First-principles data

Compound & System & Theory & Remark & BE(C 1s) relative to E$_{vac}$ of the surface prior to adsorption (single-line experimental calibration) [eV] \\
\hline
(101)-oriented α-cristobalite SiO$_{2}$ with a single-silanol surface concentration of 4.9 × 10¹⁴ cm⁻² & C atom (in C7H9MgO3; bonded to H, O and 2 C) of the adsorbed product of the step O-Mg(EtCp)* + O3 → O-Mg(EtCpO3)* (earlier: Mg(EtCp)2 binds at O-H and loses EtCp as EtCpH), coverage 0.61 × 10¹⁴ cm⁻² & HSE06 ΔSCF on r²SCAN+rVV10 geometries & its lab check passed, but had no case like this; the product may have lower forms & 291.35 \\
fluorinated m-HfO$_{2}$($\bar{1}$11) slab with 18.3 F atoms per nm² of surface & C atom (bonded to 3 H and In; one of 2 alike) of intact adsorbed InMe3, coverage 0.76 × 10¹⁴ cm⁻² & HSE06 ΔSCF on r²SCAN+rVV10 geometries & its lab check passed, but had no case like this; the surface is metastable, as it has a lower form; partly dissociated, with a bond stretched by over 18%; at best metastable, as a reacted form is lower; a bond of the surface opens & 290.56 \\
surface-hydroxylated (0001) α-Al$_{2}$O$_{3}$ (areal density of bridging OH = 15.3 nm⁻²) & C atom (in a molecule with no bond to the surface; bonded to H and 2 C; one of 5 alike) of intact adsorbed SiPh(OMe)3, coverage 0.73 × 10¹⁴ cm⁻² & PBEsol ΔSCF on r²SCAN+rVV10 geometries & its lab check passed, but had no case like this & 289.76 \\